Compound & Space group & Case & Functional & Remark & Eigenvalue of A(³¹P) closest to zero [MHz] & ³¹P A-tensor principal component of second-largest magnitude [MHz] & ³¹P principal hyperfine coupling constant (largest in magnitude) [MHz] \\
\hline
zinc-blende GaP & F-43m & Zn on Ga's site next to a vacancy of P, charge +1, spin 1/2, about C3v symmetry, nucleus: P with 4 Ga at 2.32 to 2.39 Å, 2.32 Å from the atom with the most spin, mean of 3 alike & HSE & this charge is never the stable one; the isotropic part lacks core polarization & 0.67 & 2.46 & 23.9 \\
indium phosphide InP & - & substitutional C on the P site next to substitutional Cd on the In site, charge -1, spin 1/2, about C3v symmetry, nucleus: P with 3 In at 2.53 to 2.55 Å and 1 Cd at 2.56 Å, 4.3 Å from the atom with the most spin, mean of 3 alike & HSE & the isotropic part lacks core polarization & 1.18 & 2.33 & 28.2 \\